Crystal	Case	Method	Remark	Result
a-HfO2 with a surface OH coverage of 6.7 per nm²	reaction O-H* + Ru(EtCp)2 → O-Ru(EtCp)* + EtCpH (Ru(EtCp)2 = bis(ethylcyclopentadienyl)ruthenium) at a full inhibitor layer of (dimethylamino)trimethylsilane (bound by SiMe3(NMe2) + H* → SiC3H9* + C2H7N; 2.5 per nm²), slab cell with a surface area of 1.19 nm²	rev-vdW-DF2//r2SCAN+rVV10	not checked against measurements; one patch of a glass that a learned potential made	energy of the separated products relative to the separated reactants 1.64 eV
reaction Si2* → 2 Si* on Si-terminated IrSi(011) (axes b < a < c)	-	RPBE//rev-vdW-DF2	not checked against measurements	reaction energy with each species adsorbed separately -0.38 eV
the reaction CH2C* → CH2* + C* on Si-terminated C49-TiSi2(021) (axes a < c < b)	-	optB88-vdW//rev-vdW-DF2	not checked against measurements	reaction energy with each species adsorbed separately -0.38 eV
TiN(100) (clean surface)	reaction GaMe3 → C3H8Ga* + H* (by C-H scission, on the surface's metal atoms; GaMe3 = trimethylgallium), slab cell with a surface area of 1.16 nm²	RPBE//r2SCAN+rVV10	not checked against measurements	ΔE_rxn (separated reactants → adsorbed products) 1.31 eV
the reaction SiH3CH3* → CH3* + SiH3* on Ni/Si-terminated NiSi(111)	-	rev-vdW-DF2	not checked against measurements	reaction energy with each species adsorbed separately -1.20 eV
H-covered Si(001)-2×1	reaction SiH3(g) + H* → SiH4(g) (abstraction by a radical) at a surface Ge atom next to Si, 2.36 nm² cell	HSE06-D3(BJ)//r2SCAN+rVV10 with a ωB97M-V cluster correction	not checked against measurements	overall reaction energy, from separated reactants to separated products -0.92 eV; product-complex energy relative to the separated reactants (products adsorbed, not yet desorbed) -1.22 eV; energy needed to release the adsorbed product into the gas phase 0.30 eV
CHNH2(a) → CNH2(a) + H(a) on the Mo(111) facet	-	rev-vdW-DF2	not checked against measurements	reaction energy with each species adsorbed separately -0.66 eV
CH3C(O)2CHC(CH2)O(a) → CH3C(O)2CC(CH2)O(a) + H(a) on the Rh(211) facet	-	rev-vdW-DF2	not checked against measurements	reaction energy with each species adsorbed separately 0.02 eV
elementary step SiCl2OCH(CH2N(CH3)2)(CH3)* → SiCl2* + dmap* over Ni-terminated δ-Ni2Si(100) in the b < a < c setting	dmap: 1-dimethylamino-2-propoxide	r2SCAN+rVV10//rev-vdW-DF2	not checked against measurements	reaction energy with each species adsorbed separately 0.35 eV
surface reaction Al(C2H5)2(acac)(ads) → Al(C2H5)2(ads) + acac(ads) on Al/Co-terminated CoAl(110)	acac: acetylacetonate	RPBE//rev-vdW-DF2	this method puts whole depositions too far uphill; the program warned about an electronic state	reaction energy with each species adsorbed separately 0.24 eV
HfAl2O5 with an amorphous structure	reaction Al-O + H2O → Al-OH + H-O of one molecule with one Al-O bond, one typical site with d(Al–O) = 1.96 Å, CN(attacked Al) = 6 O, CN(leaving O) = 4 Al, ∠Al–O–Al = 92°, 102° and 166° to this bond	r2SCAN+rVV10	this method missed its lab check on reaction energies; a learned potential made the glass; other bonds change too; the search is unsure in glasses with a metal; the molecule falls apart with no barrier	energy change on reaction, starting from the free gas and the gas-free glass (negative when favoured) 0.40 eV
*(CH3)3CNH2 → *CH3C(CH3)CH3 + *NH2 on β-Mo2N(001) (Mo/N-terminated)	-	optB88-vdW//rev-vdW-DF2	not checked against measurements	reaction energy with each species adsorbed separately -0.32 eV
H-H bond scission in adsorbed H2 to give 2 H* on Ru(10-11)	-	optB88-vdW//rev-vdW-DF2	not checked against measurements	reaction energy with each species adsorbed separately -0.74 eV
H/Si(100)-(2×1) with H-Si-Si-H dimers	etch step (*Si)2(*SiH)SiH + F2(g) → (*Si)(*SiH)SiHF + *SiF (F2 breaking the Si-Si back bond; biaxially strained by +2%), 1.23 nm² slab model	r2SCAN+rVV10	not checked against measurements	energy of reaction (infinitely separated reactants to product) -7.07 eV
reaction Ir(MeCp)(cod)* + O* → Ir(cyclo[CCH2CH2CHCHCH2CH2CH])(MeCp)* + OH* on Ir(111)	cod: 1,5-cyclooctadiene	rev-vdW-DF2	this method puts whole depositions too far uphill	reaction energy with each species adsorbed separately -2.38 eV
a-Si3N4 surface bearing 4.3 NH2 groups and 4.3 NH groups per nm²	reaction [CH3O3S]* + Hf(NMe2)4 → NMe2* + [CH3O3S]Hf(NMe2)3 (Hf(NMe2)4 = tetrakis(dimethylamido)hafnium) at a full inhibitor layer of methanesulfonic acid (bound by MeSO3H + NH2* → CH3SO3* + NH3; 3.4 per nm²), slab cell with a surface area of 1.16 nm²	optB88-vdW//r2SCAN+rVV10	not checked against measurements; its edge-sharing tetrahedra may be unusually reactive; one patch of a glass that a learned potential made; the slab has a lower form	ΔE_rxn (separated reactants → adsorbed products) -1.48 eV; energy of the separated products relative to the separated reactants -0.39 eV